Calculated properties

* trigonal TiTa₂CN₂ (P3m1), in the TiW₂CN₂ lattice: PBEsol+DMFT max. long-lived d moment (PM state) 0.171 μB, largest instantaneous d-shell moment m_inst 1.436 μB, QP mass enhancement 1.137
* rhombohedral AuSbSe₂ (R-3m), in the AuIrSe₂ lattice: DFT-HSE06 mean nearest-neighbour distance 2.311 Å, average Sb-site bond length (6 nearest neighbors) 2.591 Å
* rhombohedral SrCu₄P₂ (R-3m): DFT-r2SCAN volume per atom 15.6 Å3/atom
* Cd3MgS3Te (R3m): TASK electron effective mass m* 0.24 m₀
* monoclinic RbK₂TlCl₄ (P2/m): DFT-HSE06 computed E_g 5.15 eV
* tetragonal Mg₂CdZnSe₄ (P-42m), in the Mg₂CdZnS₄ lattice: r²SCAN+D3(BJ)-ATM wavenumber of the lowest-lying optical phonon at the Brillouin zone centre (negative if imaginary) 15.49 cm⁻¹, average high-frequency dielectric constant 5.247, orientationally averaged refractive index in the long-wavelength limit 2.291, n_e − n_o -0.024
* In2AlN3 (I-4m2), +0.75% biaxial strain in the (001) plane: r²SCAN-L computed E_g 0.62 eV
* BaHgAsH (P4/nmm), -1.5% biaxial strain in the (001) plane: DFT-r2SCAN wavenumber of the lowest-lying optical phonon at the Brillouin zone centre (negative if imaginary) 12.64 cm⁻¹
* tetragonal K₃OBr (P4/mbm): DFT-HSE06 volume per atom 28.5 Å3/atom
* LaAuS2 (Pmma): DFT-PBEsol wavenumber of the lowest-lying optical phonon at the Brillouin zone centre (negative if imaginary) 26.37 cm⁻¹
* orthorhombic MnFe₂Pb₃ (Cmmm): DFT-PBEsol net magnetic moment μ 1.10 Bohr magnetons per atom
* hexagonal TaZr₂ (P6/mmm): DFT-r2SCAN density 9.637 g/cm^3, mean nearest-neighbour distance 2.889 Å, lattice parameter a 4.953 Å, c-axis length 2.948 Å, average Ta-site bond length (14 nearest neighbors) 3.178 Å
* monoclinic Ga₃Al₂Bi₃Sb₂ (C2), +1.6% isotropic strain within the (001) plane: DFT-PBEsol wavenumber of the lowest-lying optical phonon at the Brillouin zone centre (negative if imaginary) 49.80 cm⁻¹
* tetragonal SrMo₂Si₂C (P4/mmm): MACE-MPA-0 (machine-learned potential) K_0 136 GPa
* triclinic TlHPbF₆ (P1): HSE06+BSE binding energy E_b of the lowest-energy direct exciton 1.051 eV, E_opt (first bright exciton) 1.819 eV
* orthorhombic ordered Ba₀.₅Sr₀.₂₅Ca₀.₂₅ (Imm2): DFT-r2SCAN electronic density of states near the Fermi level (within about 0.4 eV) 1.385 states/eV per atom
* monoclinic MgPb₂As₂ (C2/m): OFR2 electronic density of states near the Fermi level (within about 0.4 eV) 0.221 states/eV per atom
* zinc telluride (ZnTe), -0.5% isotropic strain within the (001) plane: PET-MAD-S 1.6 (machine-learned potential) strain energy per atom 0.317 meV atom⁻¹, average in-plane stress (σ_xx + σ_yy)/2 (tensile > 0) -0.344 GPa
* orthorhombic MgCdSSe (Pmm2), -0.8% isotropic strain within the (010) plane: PET-MAD-S 1.6+D3(BJ) (machine-learned potential) volume per atom 25.0 Å3/atom
* cubic Pt₇Ag (Fm-3m): DFT-PBEsol wavenumber of the lowest-lying optical phonon at the Brillouin zone centre (negative if imaginary) 90.78 cm⁻¹, λ_ep 0.409, mean free path of electrons at 300 K 6.645 nm
* rhombohedral Zr₂GaC (R-3m): DFT-r2SCAN basal-plane ρλ 13.57 10⁻¹⁶ Ω m², c-axis resistivity–mean free path product 39.01 10⁻¹⁶ Ω m², structural energy difference relative to the R3m form -22.67 meV atom⁻¹
* hcp metallic rhodium, pressurized to 12 GPa: PBEsol+DMFT max. long-lived d moment (PM state) 0.145 μB, largest instantaneous d-shell moment m_inst 1.323 μB, QP mass enhancement 1.229
* cubic Na₄HF₃ (Pm-3m): DSH computed E_g 9.76 eV
* Sr2MnO2Cl2 (I4/mmm): DFT-r2SCAN maximum site-projected spin moment 4.234 μB
* tetragonal ZrCoGe (P4/nmm): DFT-PBEsol wavenumber of the lowest-lying optical phonon at the Brillouin zone centre (negative if imaginary) 120.1 cm⁻¹
* monoclinic cesium hydrogen sulfide (CsHS) (P2₁/m): r²SCAN+D3(BJ)-ATM (remark: without LO-TO splitting) maximum zone-center phonon frequency (no LO-TO splitting) 2664 cm⁻¹
* cubic Na₃AuO (Pm-3m): WC K_0 43 GPa
* monoclinic Bi₂Te₂O₇ (C2/m): DFT-HSE06 lattice parameter a 8.084 Å, length of lattice vector b 8.043 Å, c-axis length 6.029 Å, density 6.730 g/cm^3, mean nearest-neighbour distance 1.998 Å, lattice angle β of the conventional cell 98.72 degrees
* Al2In2N2PAs (Pmm2), +2% biaxial strain in the (100) plane: DFT-r2SCAN wavenumber of the lowest-lying optical phonon at the Brillouin zone centre (negative if imaginary) 84.86 cm⁻¹
* orthorhombic ordered AlP₀.₆Sb₀.₄ (Imm2): DFT-r2SCAN (remark: without LO-TO splitting) maximum zone-center phonon frequency (no LO-TO splitting) 435 cm⁻¹
* stannite Cu₂CdSiTe₄: Hartree-Fock computed E_g 6.91 eV
* tetragonal ordered PdAl₀.₅Ga₀.₅ (P4/mmm): DFT (LDA) (remark: without LO-TO splitting) maximum zone-center phonon frequency (no LO-TO splitting) 262 cm⁻¹